We ran PBE on beta1-ZnNi (under uniaxial strain of -0.5% in the [110] direction) and found that its mean lateral strain ε_lat is 0.199 %. We ran PBE on AlCuAg2 (P4/mmm) (P = 8 GPa) and found that its D(E) averaged from about 0.2 eV below to about 0.2 eV above EF is 0.278 states/eV per atom and its mean Fermi velocity ⟨vF⟩ is 11.10 10⁵ m/s.